Computed values

crystal  space group  theory  avg. NN distance at the Ga site (7 neighbors) [Å]
Sr2Mg2ZnGa3Si4  #8  r2SCAN meta-GGA  2.709